First-principles data

## VPt<sub>4</sub>Ge<sub>3</sub> (I4/mmm)
PBEsol+DMFT results
largest screened d-shell local moment in the paramagnetic phase: 1.914 μB
highest instantaneous on-site magnetic moment of the d electrons: 2.472 μB